Relaxed structures from a DFT study of these cases:
- a 2-atom Ag cluster on β-Si3N4(10-10) with 4.5 NH2 and 4.5 NH per nm²
- a single Ag adatom on β-Si3N4(10-10) with 4.5 NH2 and 4.5 NH per nm²
- a 3-atom Ag cluster on β-Si3N4(10-10) with 4.5 NH2 and 4.5 NH per nm²
- a 4-atom Ag cluster on β-Si3N4(10-10) with 4.5 NH2 and 4.5 NH per nm²
- a 5-atom Ag cluster on β-Si3N4(10-10) with 4.5 NH2 and 4.5 NH per nm²
- a 6-atom Ag cluster on β-Si3N4(10-10) with 4.5 NH2 and 4.5 NH per nm²

They can include metastable forms and reference structures, such as a clean host or a free molecule. Learned potentials proposed many of the starting structures, and made any amorphous part.

A slab (Ag6H30N54Si36), relaxed in PBEsol with the first 48 atoms held:
126
Lattice="11.5584 0 0 -1.5723 11.451 0 0 0 27.6" pbc="T T F"
H 10.956 0.417 2
H 8.768 2.326 2
H 6.58 4.234 2
H 4.391 6.142 2
H 2.203 8.051 2
H 0.014 9.96 2
H 4.838 0.961 3.159
H 2.649 2.87 3.159
H 0.461 4.778 3.159
H 9.831 6.686 3.159
H 7.642 8.595 3.159
H 5.454 10.504 3.159
Si 10.872 0.317 3.477
Si 8.683 2.225 3.477
Si 6.495 4.134 3.477
Si 4.306 6.042 3.477
Si 2.118 7.951 3.477
Si -0.071 9.859 3.477
N 5.232 0.477 3.956
N 9.247 0.663 3.975
N 3.044 2.386 3.956
N 7.058 2.571 3.975
N 0.855 4.294 3.956
N 4.87 4.48 3.975
N 10.225 6.203 3.956
N 2.681 6.388 3.975
N 8.037 8.111 3.956
N 0.493 8.297 3.975
N 5.848 10.02 3.956
N 9.863 10.205 3.975
N 0.355 1.511 4.179
N 9.725 3.42 4.179
N 7.536 5.328 4.179
N 5.348 7.237 4.179
N 3.159 9.145 4.179
N 0.971 11.054 4.179
Si 1.998 1.186 4.629
Si -0.19 3.095 4.629
Si 9.18 5.004 4.629
Si 6.991 6.912 4.629
Si 4.803 8.82 4.629
Si 2.614 10.729 4.629
Si 6.138 1.516 4.997
Si 3.95 3.425 4.997
Si 1.761 5.333 4.997
Si -0.427 7.242 4.997
Si 8.943 9.15 4.997
Si 6.754 11.059 4.997
N 0.686 6.319 5.944
N 10.066 8.242 5.929
N 7.263 0.604 5.965
N 5.075 2.505 5.964
N 2.877 4.414 5.952
N 7.874 10.14 5.95
N 2.087 1.261 6.364
N -0.089 3.174 6.354
N 9.282 5.093 6.356
N 7.12 7.06 6.374
N 4.902 8.933 6.377
N 2.7 10.822 6.374
Si 3.213 0.366 7.342
Si 1.035 2.267 7.325
Si 10.418 4.174 7.304
Si 8.215 6.091 7.3
Si 6.028 8.011 7.337
Si 3.825 9.913 7.338
Si 10.209 8.376 7.643
Si 7.388 0.749 7.704
Si 5.192 2.639 7.705
Si 2.989 4.537 7.688
Si 0.821 6.452 7.67
Si 8.005 10.286 7.676
N 0.28 8.045 8.108
N 9.64 9.933 8.123
N 9.026 0.395 8.181
N 6.838 2.319 8.228
N 4.629 4.215 8.167
N 2.45 6.128 8.158
N 4.164 1.407 8.33
N 1.946 3.334 8.296
N -0.256 5.268 8.286
N 9.191 7.129 8.303
N 4.791 10.95 8.341
N 0.137 1.249 8.413
N 9.512 3.155 8.371
N 7.294 5.08 8.357
N 5.121 6.988 8.406
N 2.933 8.9 8.449
N 6.941 9.085 8.382
N 0.741 10.806 8.458
H 9.831 6.49 8.822
Si 10.061 1.601 8.899
Si 7.906 3.546 8.891
Si 5.666 5.402 8.883
Si 3.481 7.306 8.895
Si 1.278 9.221 8.9
H 6.229 9.625 8.911
Si -0.916 11.126 8.899
H 4.292 11.239 9.186
H 3.772 1.604 9.258
H 1.855 3.282 9.328
H -0.151 5.031 9.292
Ag 8.105 7.94 10.18
N 9.808 1.577 10.61
N 7.96 3.669 10.641
N 5.562 5.126 10.579
N 3.244 7.148 10.603
N 1.038 8.938 10.634
N -1.226 10.938 10.573
H 4.672 4.749 10.941
H 2.862 6.247 10.926
H 10.034 0.662 11.012
H 8.336 2.791 11.042
H 7.018 3.923 10.991
H 1.871 8.394 10.962
H 10.044 10.036 10.964
H 10.386 2.282 11.091
Ag 9.325 5.367 11.237
H 5.96 5.828 11.21
Ag -0.564 7.394 11.207
H 4.011 7.429 11.215
H 0.924 9.802 11.171
H 0.744 0.12 11.267
Ag 0.421 4.876 11.575
Ag 2.57 3.359 11.673
Ag 8.632 7.662 12.673

A slab (Ag6H30N54Si36), relaxed in rev-vdW-DF2 with the first 48 atoms held:
126
Lattice="11.5584 0 0 -1.5723 11.451 0 0 0 27.6" pbc="T T F"
H 10.956 0.417 2
H 8.768 2.326 2
H 6.58 4.234 2
H 4.391 6.142 2
H 2.203 8.051 2
H 0.014 9.96 2
H 4.838 0.961 3.159
H 2.649 2.87 3.159
H 0.461 4.778 3.159
H 9.831 6.686 3.159
H 7.642 8.595 3.159
H 5.454 10.504 3.159
Si 10.872 0.317 3.477
Si 8.683 2.225 3.477
Si 6.495 4.134 3.477
Si 4.306 6.042 3.477
Si 2.118 7.951 3.477
Si -0.071 9.859 3.477
N 5.232 0.477 3.956
N 9.247 0.663 3.975
N 3.044 2.386 3.956
N 7.058 2.571 3.975
N 0.855 4.294 3.956
N 4.87 4.48 3.975
N 10.225 6.203 3.956
N 2.681 6.388 3.975
N 8.037 8.111 3.956
N 0.493 8.297 3.975
N 5.848 10.02 3.956
N 9.863 10.205 3.975
N 0.355 1.511 4.179
N 9.725 3.42 4.179
N 7.536 5.328 4.179
N 5.348 7.237 4.179
N 3.159 9.145 4.179
N 0.971 11.054 4.179
Si 1.998 1.186 4.629
Si -0.19 3.095 4.629
Si 9.18 5.004 4.629
Si 6.991 6.912 4.629
Si 4.803 8.82 4.629
Si 2.614 10.729 4.629
Si 6.138 1.516 4.997
Si 3.95 3.425 4.997
Si 1.761 5.333 4.997
Si -0.427 7.242 4.997
Si 8.943 9.15 4.997
Si 6.754 11.059 4.997
N 10.064 8.24 5.94
N 7.259 0.599 5.968
N 5.071 2.5 5.967
N 2.874 4.413 5.956
N 0.687 6.322 5.951
N 7.875 10.139 5.953
N 2.089 1.261 6.364
N -0.092 3.17 6.357
N 9.279 5.087 6.362
N 7.123 7.051 6.378
N 4.902 8.925 6.379
N 2.703 10.819 6.373
Si 3.215 0.362 7.342
Si 1.036 2.264 7.328
Si 10.416 4.169 7.316
Si 8.218 6.086 7.317
Si 6.029 8.002 7.339
Si 3.826 9.909 7.341
Si 7.388 0.751 7.709
Si 5.193 2.639 7.711
Si 2.992 4.54 7.694
Si 0.823 6.455 7.683
Si 10.21 8.377 7.661
Si 8.01 10.29 7.681
N 0.283 8.047 8.133
N 9.644 9.939 8.144
N 9.028 0.398 8.183
N 6.84 2.321 8.238
N 4.633 4.218 8.166
N 2.455 6.13 8.177
N 4.162 1.408 8.331
N 1.949 3.333 8.299
N -0.247 5.26 8.292
N 9.176 7.14 8.322
N 4.785 10.955 8.344
N 0.144 1.252 8.428
N 9.52 3.155 8.403
N 7.306 5.081 8.395
N 5.133 6.985 8.425
N 6.935 9.092 8.377
N 2.942 8.895 8.455
N 0.749 10.803 8.457
Si 10.067 1.593 8.912
Si 7.909 3.54 8.917
Si 5.67 5.395 8.9
H 9.753 6.543 8.936
Si 3.494 7.306 8.915
Si 1.294 9.224 8.92
H 6.227 9.616 8.917
Si -0.9 11.13 8.915
H 4.312 11.219 9.21
H 3.825 1.541 9.291
H 1.899 3.219 9.325
H -0.134 5.011 9.287
Ag 8.008 8.005 10.257
N 9.805 1.516 10.626
N 5.529 5.086 10.592
N 3.304 7.168 10.632
N -1.117 10.948 10.603
N 7.959 3.637 10.674
N 1.087 8.983 10.667
H 4.662 4.657 10.932
H 9.888 0.575 11.01
H 7.025 3.875 11.041
H 2.878 6.308 10.989
H 9.986 10.145 11.037
H 8.339 2.766 11.076
H 1.941 8.551 11.057
H 10.439 2.129 11.156
H 4.105 7.425 11.21
H 0.826 9.845 11.152
H 0.766 0.21 11.264
Ag 9.371 5.332 11.315
H 5.895 5.767 11.261
Ag -0.426 7.307 11.288
Ag 0.488 4.718 11.647
Ag 2.463 2.904 11.747
Ag 8.697 7.696 12.734
